Calculated properties

PET-OMat, by classical dynamics predicts that Bi₁₃O₂₄Tm₃ (space group R3, No. 146) (element: O, temperature: 1200, vacancies: 2) has a log10 of the O tracer diffusion coefficient (or its upper bound) at 1200 K with 2% O vacancies, from MD with a universal interatomic potential of -5.11 cm²/s, a log₁₀ O-ion conductivity (or upper bound) at 1200 K with 2% O vacancies from MD with a universal interatomic potential of 0.29 S/cm and an activation energy for O diffusion with 2% O vacancies from MD with a universal potential of 0.51 eV.